Mg4GeTe3S2 (Cm) was studied in GGA-PBEsol, where its enthalpy of formation equals -0.8 eV per atom. Within r²SCAN, Mg2Cd3ZnTe6 (P-4m2) is found to have an enthalpy of formation of -0.7 eV per atom.